Computed values

formula; symmetry; method; remark; result
Sb2Te2SeS; P-1; r²SCAN; doubtful: this method may have relaxed the cell to another structure than the given one; "directionally averaged hole effective mass (harmonic mean) 0.678 m_0; modulus of rigidity (Hill average) 5.38 GPa; VRH Young's modulus 13.85 GPa; ω_max(Γ) of the simulation cell 341.1 cm-1"
monoclinic CsTlK₂I₄; P2/m; MS-PBEl; doubtful; directionally averaged hole effective mass (harmonic mean) 3.076 m_0
cubic N₂H₈AtCl; F-43m; r²SCAN; -; "directionally averaged hole effective mass (harmonic mean) 1.953 m_0; ω_max(Γ) of the simulation cell 3289 cm-1; energy of mixing ΔE_mix (reference states: NH₄At and NH₄Cl, both in space group P-43m) 27.04 meV/atom"
trigonal Be₆S₅O; P31m; r²SCAN; -; "directionally averaged hole effective mass (harmonic mean) 0.592 m_0; ω_max(Γ) of the simulation cell 672.3 cm-1; energy of mixing ΔE_mix (reference states: BeO and BeS, both in space group P63mc) 106.2 meV/atom"
monoclinic K₂HSCl; P2₁/m; PBEsol; doubtful; directionally averaged hole effective mass (harmonic mean) 1.819 m_0
monoclinic Cu₂SbPS₈; C2; r2SCAN+D3(BJ); -; "directionally averaged hole effective mass (harmonic mean) 1.662 m_0; ω_max(Γ) of the simulation cell 607.9 cm-1; energy of mixing ΔE_mix (reference states: CuPS₄ and CuSbS₄, both in space group P-1) -1.975 meV/atom"
cubic FrCsTiCl₆; F-43m; BEEF-vdW; doubtful; directionally averaged hole effective mass (harmonic mean) 2.952 m_0
tetragonal CaS₃; P-42₁m; HSE06; -; directionally averaged hole effective mass (harmonic mean) 1.301 m_0
trigonal Rb₂PbCl₆; P-3m1; optB86b-vdW; doubtful; directionally averaged hole effective mass (harmonic mean) 1.526 m_0
monoclinic Al₂SSeTe; Cm; mTASK; -; directionally averaged hole effective mass (harmonic mean) 0.783 m_0
triclinic ZnTaVO₆; P1; HSE06; doubtful; directionally averaged hole effective mass (harmonic mean) 3.066 m_0
NaAuSnSe2; P2/c; r²SCAN; -; directionally averaged hole effective mass (harmonic mean) 0.448 m_0
trigonal Sr₂CN₂F₂; P-3m1; optB88-vdW; doubtful; directionally averaged hole effective mass (harmonic mean) 6.088 m_0
KGaO2; Pna21; r²SCAN; doubtful; directionally averaged hole effective mass (harmonic mean) 3.700 m_0
NaLi2As; R3m; r²SCAN; doubtful; directionally averaged hole effective mass (harmonic mean) 0.385 m_0
rhombohedral K₂InBiI₆; R3; MVS; -; directionally averaged hole effective mass (harmonic mean) 0.267 m_0